{"formula": "Ga2VO4", "sg": "Imma, No. 74", "xc": "r2SCANh", "net magnetic moment μ [μ_B/atom]": 0.00}
{"formula": "(001)-oriented Pd5Au2Ga surface", "sg": "I4/mmm, No. 139", "xc": "RPA, on RPBE's structures", "ΔE_ads of CO at the RPA level [eV]": -1.24}
{"formula": "CaCuP", "sg": "P63/mmc", "xc": "r²SCAN", "rigidity modulus [GPa]": 57, "modulus of elasticity [GPa]": 138}
{"formula": "double perovskite Cs2NaScCl6", "sg": "Fm-3m", "case": "(111) surface", "xc": "r2SCAN+rVV10", "remark": "about 1.4 eV more on a face of like energy", "semi-local DFT electron affinity (EA) [eV]": 1.72, "ionisation energy I at the semilocal level [eV]": 6.12}
{"formula": "ordered TiGe0.25Si1.75", "sg": "P-1, No. 2", "xc": "r²SCAN", "elongation of the equilibrium morphology": 1.04, "flatness of the equilibrium crystal habit": 1.02, "weighted surface energy of the Wulff shape [J/m²]": 1.591, "energy of formation of a 5 nm nanocrystal [eV atom⁻¹]": -0.339, "degree of sphericity of the equilibrium crystal habit": 0.94}
{"formula": "CuCd2(PO4)2", "sg": "P21/c", "xc": "r2SCAN+U", "ΔH_f [eV atom⁻¹]": -2.01}
{"formula": "Dy6Ni2Sn", "sg": "Immm, No. 71", "xc": "r2SCAN+rVV10", "remark": "4f moments left out", "net magnetic moment μ [μ_B/atom]": 0.00}
{"formula": "Na4CrO4", "sg": "P-1", "xc": "r²SCAN", "rigidity modulus [GPa]": 29, "modulus of elasticity [GPa]": 75}
{"formula": "BaY2PtO5", "sg": "P4/mbm, No. 127", "xc": "HSE06", "calculated minimum direct band gap [eV]": 4.09}
{"formula": "ordered GeSe0.5S0.5", "sg": "P21/m, No. 11", "xc": "r²SCAN", "ΔH_f [eV atom⁻¹]": -0.22}
{"formula": "Pb15OsTe24", "sg": "P1, No. 1", "xc": "r2SCAN+rVV10", "maximum local magnetic moment [μ_B]": 0.75, "saturation magnetic polarisation J_s [T]": 0.02}
{"formula": "Pd72AuSi23", "sg": "P1, No. 1", "xc": "r²SCAN", "cell volume per atom [Å^3/atom]": 14.6}